First-principles data

crystal  space group  method  result
trigonal TlCaAsCl$_{6}$  P312, trigonal  r2SCAN+rVV10  V/N 29.8 A^3/atom
monoclinic C$_{14}$H$_{16}$FeN$_{2}$O$_{6}$  P2$_{1}$/c, monoclinic  r2SCAN+rVV10  net magnetization 0.10 μB/atom
monoclinic CeHg$_{3}$Se$_{2}$F$_{6}$  C2/m, monoclinic  r2SCAN+rVV10 shifted to the HSE06 gap  computed E$_{onset}$ − E$_{g}$ 0.29 eV; energy at which direct absorption first reaches 10 per micrometre 3.51 eV; direct-transition absorption coefficient α(589 nm) 0.00 per μm; ideal solar conversion efficiency of a 0.5 micron thick PV cell without phonon-assisted absorption 7.2 %
trigonal rubidium lithium protactinium bromide RbLiPaBr$_{6}$  P$\bar{3}$1c, trigonal  HSE06  computed direct band gap 3.38 eV
orthorhombic scandium zirconium phosphide Sc$_{3}$ZrP$_{4}$  Cmmm, orthorhombic  r²SCAN  formation energy per atom -1.68 eV/atom
trigonal sodium mercury chromium chloride NaHgCrCl$_{6}$  P$\bar{3}$1c, trigonal  r2SCAN+U+rVV10  V/N 23.8 A^3/atom
monoclinic GeTa$_{2}$O$_{6}$  Cc, monoclinic  r²SCAN  r2SCAN band gap without spin-orbit coupling 2.66 eV
monoclinic CeMoBO$_{6}$  P2$_{1}$/c, monoclinic  HSE06  computed electronic band gap 3.05 eV
monoclinic hafnium aluminum silicide Hf$_{4}$AlSi$_{4}$  C2/m, monoclinic  r²SCAN  C11 311 GPa; C12 98.3 GPa; C13 69.7 GPa; C22 242 GPa; C23 123 GPa; C33 250 GPa
Co2PdPtSi2  P4mm  r²SCAN  magnitude of e²qQ/h at the Pd site 79.8 MHz; position of the highest-frequency peak in the palladium NQR spectrum 24.0 MHz
orthorhombic intermetallic Zr$_{4}$AuGa$_{3}$  Pmm2, orthorhombic  r²SCAN  Bader volume averaged over Zr sites 16.1 Å3; Bader volume averaged over Au sites 27.0 Å3; Bader volume averaged over Ga sites 21.9 Å3
CaCuV2O7  P2/c  r2SCAN+U  net magnetization 0.00 μB/atom
Fe4Ir2InSi  P-4m2  r2SCAN + SOC  magnetic anisotropy energy density 2.87 MJ/m³; magnetic anisotropy ΔE 0.48 meV per magnetic atom; anisotropy field 5.8 T; magnetic hardness parameter κ 1.53; theoretical (BH)_max 306 kJ/m³; net spin magnetization 1.24 T
orthorhombic Ba$_{5}$Ge$_{2}$Br$_{2}$  Cmce, orthorhombic  r2SCAN+rVV10  average electron effective mass 0.25 mₑ
C16H20N2  P21/c  HSE06  computed direct band gap 3.77 eV; computed band gap with SOC 3.77 eV
tetragonal lanthanum nickel rhodium arsenide LaNiRhAs$_{2}$  P4/nmm, tetragonal  r²SCAN  formation energy per atom -1.01 eV/atom